Computed values

With hybrid DFT (HSE06), we obtain for TlVF$_8$ (Amm2, no. 38) (same cell size and shape as TlNbF$_8$) a photon energy at which the absorption coefficient reaches 10 μm⁻¹ of 4.815 eV, a R(589 nm) of 6.556 %, a refractive index at a wavelength of 589 nm of 1.688, an optical extinction coefficient at a wavelength of 589 nm of 0.000, a refractive index at a wavelength of 193 nm of 1.836 and an optical extinction coefficient at a wavelength of 193 nm of 1.003.
With hybrid DFT (HSE06), we obtain for Ca3MgZn2N2P2 (Pm) a photon energy at which the absorption coefficient reaches 10 μm⁻¹ of 2.817 eV, a R(589 nm) of 26.58 %, a refractive index at a wavelength of 589 nm of 3.127, an optical extinction coefficient at a wavelength of 589 nm of 0.059, a refractive index at a wavelength of 193 nm of 1.735 and an optical extinction coefficient at a wavelength of 193 nm of 1.880.
Calculations on CaPbTe$_2$ (P4/mmm, no. 123) with SG4 yield a photon energy at which the absorption coefficient reaches 10 μm⁻¹ of 1.446 eV, a R(589 nm) of 61.05 %, a refractive index at a wavelength of 589 nm of 4.654, an optical extinction coefficient at a wavelength of 589 nm of 3.978, a refractive index at a wavelength of 193 nm of 1.087 and an optical extinction coefficient at a wavelength of 193 nm of 2.044.
With DFT (PBEsol), we obtain for CsTaF$_6$ (R$\bar{3}$m, no. 166) a photon energy at which the absorption coefficient reaches 10 μm⁻¹ of 6.696 eV, a R(589 nm) of 4.449 %, a refractive index at a wavelength of 589 nm of 1.535, an optical extinction coefficient at a wavelength of 589 nm of 0.000, a refractive index at a wavelength of 193 nm of 2.014 and an optical extinction coefficient at a wavelength of 193 nm of 0.007.
Calculations on Rb$_2$TiClBr$_5$ (I4mm, no. 107) (same cell size and shape as Rb$_2$ZrClBr$_5$) with DFT (r2SCAN) yield a photon energy at which the absorption coefficient reaches 10 μm⁻¹ of 2.228 eV, a R(589 nm) of 19.70 %, a refractive index at a wavelength of 589 nm of 2.579, an optical extinction coefficient at a wavelength of 589 nm of 0.194, a refractive index at a wavelength of 193 nm of 1.473 and an optical extinction coefficient at a wavelength of 193 nm of 0.371.
With MS2, we obtain for LaAlSe$_2$ (Cm, no. 8) (pressurized to 6 GPa) a photon energy at which the absorption coefficient reaches 10 μm⁻¹ of 1.321 eV, a R(589 nm) of 45.10 %, a refractive index at a wavelength of 589 nm of 4.207, an optical extinction coefficient at a wavelength of 589 nm of 1.882, a refractive index at a wavelength of 193 nm of 1.987 and an optical extinction coefficient at a wavelength of 193 nm of 2.241.
Calculations on NaCuSe (Cmme) (-1% biaxial strain in the (001) plane) with hybrid DFT (HSE06) yield a photon energy at which the absorption coefficient reaches 10 μm⁻¹ of 4.015 eV, a R(589 nm) of 15.34 %, a refractive index at a wavelength of 589 nm of 2.288, an optical extinction coefficient at a wavelength of 589 nm of 0.000, a refractive index at a wavelength of 193 nm of 1.964 and an optical extinction coefficient at a wavelength of 193 nm of 1.529.
Calculations on Ga2Al4As5P (P3m1) with DFT (r2SCAN) yield a photon energy at which the absorption coefficient reaches 10 μm⁻¹ of 2.912 eV, a R(589 nm) of 29.43 %, a refractive index at a wavelength of 589 nm of 3.369, an optical extinction coefficient at a wavelength of 589 nm of 0.089, a refractive index at a wavelength of 193 nm of 1.476 and an optical extinction coefficient at a wavelength of 193 nm of 2.861.
Calculations on BeMg$_2$SeTe$_2$ (Imm2, no. 44) (-1.2% biaxial strain parallel to (010)) with DFT (PBEsol) yield a photon energy at which the absorption coefficient reaches 10 μm⁻¹ of 3.435 eV, a R(589 nm) of 23.20 %, a refractive index at a wavelength of 589 nm of 2.858, an optical extinction coefficient at a wavelength of 589 nm of 0.039, a refractive index at a wavelength of 193 nm of 1.631 and an optical extinction coefficient at a wavelength of 193 nm of 2.417.
With evGW0@r2SCAN, we obtain for Ag$_4$C$_4$N$_4$Te$_3$S (Pm, no. 6) (+1.5% biaxial strain parallel to (001)) a photon energy at which the absorption coefficient reaches 10 μm⁻¹ of 3.787 eV, a R(589 nm) of 13.03 %, a refractive index at a wavelength of 589 nm of 2.130, a refractive index at a wavelength of 193 nm of 1.971 and an optical extinction coefficient at a wavelength of 193 nm of 1.547.
With LAK, we obtain for Cs2LiAlH6 (Fm-3m) a photon energy at which the absorption coefficient reaches 10 μm⁻¹ of 4.798 eV, a R(589 nm) of 10.19 %, a refractive index at a wavelength of 589 nm of 1.938, an optical extinction coefficient at a wavelength of 589 nm of 0.000, a refractive index at a wavelength of 193 nm of 1.909 and an optical extinction coefficient at a wavelength of 193 nm of 1.649.
With r2SCANh, we obtain for Ag$_3$P$_{11}$ (Cm, no. 8) (+2% biaxial strain parallel to (100)) a photon energy at which the absorption coefficient reaches 10 μm⁻¹ of 2.413 eV, a R(589 nm) of 33.54 %, a refractive index at a wavelength of 589 nm of 3.749, an optical extinction coefficient at a wavelength of 589 nm of 0.101, a refractive index at a wavelength of 193 nm of 1.936 and an optical extinction coefficient at a wavelength of 193 nm of 2.244.